First-principles data

## wurtzite ZnO, Pd substitutional on Zn (Pd_Zn), charge +1, spin 3/2, about C3v symmetry, nucleus: Zn with 4 O at 1.95 to 2.02 Å, 3.24 Å from the atom with the most spin, mean of 3 alike
DD-PBE0 on HSE06 geometries results
remark: the isotropic part lacks core polarization
a_iso(⁶⁷Zn): -1.85 MHz
b(⁶⁷Zn) (hyperfine convention A∥ = a + 2b): 0.20 MHz